First-principles data

Compound; Symmetry; Case; Method; Remark; Result
otherwise hydrogen-covered silicon (001)-(2×1) surface; -; reaction B(CH3)3(g) → B(CH3)2* + CH3* (dissociative adsorption) at neighbouring atoms of two dimers in one row (bare Si and bare Si), 2.36 nm² simulation cell; transition-state theory on r2SCAN+rVV10; this method missed its lab check on barriers; "log10 of the rate constant of crossing the barrier in s⁻¹ (from the adsorbed state, 400 °C) 11.3; log10 of the rate constant of crossing the barrier in s⁻¹ (from the adsorbed state, 600 °C) 11.6; log10 of the rate constant of crossing the barrier in s⁻¹ (from the adsorbed state, 800 °C) 11.9; log10 of the rate constant of crossing the barrier in s⁻¹ (from the adsorbed state, 1000 °C) 12.0"
bare Mo(110); -; C atom (bonded to 3 C, and to Mo of the surface) of intact adsorbed Ru(EtCp)2, coverage 0.89 per nm²; r2SCAN ΔSCF on r2SCAN+rVV10 geometries; "its lab check passed, but had no case like this; partly dissociated, with a bond stretched by over 18%"; core-level C 1s binding energy (from the Fermi level, calibrated to one measured line) 284.56 eV
monoclinic gallium sesquioxide; -; Va_Ga–Zr_Ga, at Ga sites with 4 O neighbors (average 1.84 Å) and 4 O neighbors (average 1.84 Å), spin moment 2 μB in the 0 charge state and 1 μB in the -1 charge state; HISS; "it has rearranged away from the named sites; one charge is never the lowest (negative U)"; "mass-weighted displacement ΔQ between the charge states (0/-1) 2.82 amu^½ Å; largest displacement of an atom between the charge states (0/-1) 0.22 Å"
monoclinic hafnium(IV) oxide; P21/c, monoclinic; N_i–Ti_Hf, charge -1, on the O site with 3 Hf at 2.04 to 2.14 Å, atom: Ti with 7 O at 1.94 to 2.50 Å and 1 N at 1.98 Å, part of the defect; HSE06 ΔSCF on r2SCAN geometries; such values missed their lab check, which had only other elements; core-level Ti 2p binding-energy shift (relative to Ti on Hf's site at charge 0) -1.18 eV
InSb (F-43m) with Mg on 3.12% of the In sites (4.5×10²⁰ cm⁻³); -; periodic array of neutral dopants, at the undoped r2SCAN+rVV10 lattice; DFT (r2SCAN); the same calculation in HSE06 missed its lab check; change from spin-orbit coupling in the optical effective mass (undoped host with as many holes in rigid bands) 25 %
monoclinic zirconium(IV) oxide; -; Rh_Zr defect, charge -2, spin 1/2, about C1 symmetry, nucleus: O with 2 Zr at 2.00 to 2.11 Å and 1 Rh at 2.15 Å, 2.15 Å from the atom with the most spin; r2SCAN on HSE06 geometries; this charge is never the stable one; "quadrupole coupling eQVzz/h of ¹⁷O -2.99 MHz; net spin on the atom (in its Voronoi cell) 0.017 electrons"
Rh(100) with adsorbed cyclo-C(CH2CH3)CH2CH2CH2CH; -; -; r2SCAN+rVV10//rev-vdW-DF2; the same calculation in rev-vdW-DF2 missed its lab check on binding energies; "harmonic free energy of adsorption at 10 Pa (200 °C) -0.75 eV; harmonic free energy of adsorption at 10 Pa (300 °C) -0.46 eV; harmonic free energy of adsorption at 10 Pa (400 °C) -0.18 eV"
α-quartz SiO2; P3221; C on Si's site next to interstitial H, net spin 0 μB at charge +1 and 1 μB at charge 0, in a metastable form at charge +1; r2SCAN + one-dimensional multiphonon theory with HSE06 coupling; "it has rearranged away from the named sites; one charge is never the lowest (negative U); one vibration describes it poorly; from an extrapolated curve; other routes probably dominate; such values missed their lab check badly, and real capture can be far faster"; direct multiphonon capture cross-section at 300 K (electron capture at charge +1) 2.7e-14 cm²
the reaction CHCHCHCHCH* → CHCHCH* + C2H2* on CoSi2(110); -; -; non-spin-polarized r2SCAN+rVV10//rev-vdW-DF2; "the same calculation in rev-vdW-DF2 missed its lab check; these minima needn't be the lowest"; "forward barrier from the local minimum just before the transition state 0.605 eV; reverse barrier from the local minimum just after the transition state 1.096 eV"
tetragonal strontium titanium trioxide; -; Tc_Ti defect, N↑ − N↓ equivalent to 2 μB at q = +1 and 3 μB at q = 0; DD-r2SCAN + one-dimensional multiphonon theory with HSE06 coupling; "the carrier changes its orbital on the way; depends on the cell's size; may include a distortion of the host itself; other routes probably dominate; such values missed their lab check badly, and real capture can be far faster"; direct multiphonon capture cross-section at 300 K (electron capture at charge +1) 7.9e-18 cm²
gas-phase protolysis Ti(N(CH3)2)3Cp + CH3OH → Ti(N(CH3)2)3(CH3O) + CpH; -; -; ωB97X-D3(BJ); -; "reaction entropy at 298 K and 1 bar 47.8 J/(mol K); zero-point contribution to the reaction enthalpy -7.8 kJ/mol"
adsorbed SiF3N(CH3)2 splitting into adsorbed N(CH3)2 and SiF3 on tetragonal MoSi2(110) with Mo/Si termination; -; -; harmonic transition-state theory on RPBE//rev-vdW-DF2; "DFT didn't follow the whole path; the reactant is unbound in this method, so this means little"; "log10 of the forward rate constant in s⁻¹ (200 °C) 5.8; log10 of the forward rate constant in s⁻¹ (300 °C) 6.9; log10 of the forward rate constant in s⁻¹ (400 °C) 7.6"
amorphous GaZnO_x (Ga/Zn = 1/5); -; "hydroxyl's H at interstitial H (charge -1; with two electrons trapped on metals)"; HSE06 on r2SCAN geometries; "such values missed their lab check, which had only other elements; a learned potential made the glass; some sites may ionize in a larger cell; most sites include a lasting rearrangement of the glass; most sites are probably less stable than at charge +1"; size of the quadrupole coupling C_Q of ²H (mean over the 20 sites where its O is bonded to 3 Zn) 0.244 MHz
silicon carbodiimide nitride; Aea2, orthorhombic; Pd_Si defect; DD-RSH-CAM; "less sure for a partly filled d or f shell; the carriers may be the host's own; a charge may not be stable"; "transition level above valence band (+2/+1) 0.84 eV; transition level below conduction band (+2/+1) 6.62 eV; transition level above valence band (-2/-3) 5.66 eV; transition level below conduction band (-2/-3) 1.80 eV"
Ge dangling-bond site (backing atoms Ge, Ge, O) with incorporated bromine in the vicinity of the interface of GeO2 with (001)-oriented Ge; -; 0.8 Å from interface 1 on the Ge side; DFT (r2SCAN); "one site in one model; shallow levels aren't counted; a lower structure may be missing"; stable charge across the gap of Ge 0.00 e
Si-site vacancy in the interface region of SiO2 on a 4H-SiC(11-20) substrate; -; 6.8 Å into the 4H-SiC from interface 1, at a site bonded to 4 C, Fermi level at the VBM of 4H-SiC, against Si; HISS; "one site in one model; not checked against measurements"; "formation energy (charge -1) 9.98 eV; formation energy (charge -2) 12.93 eV; formation energy (charge -3) 16.23 eV; formation energy (charge -4) 20.07 eV"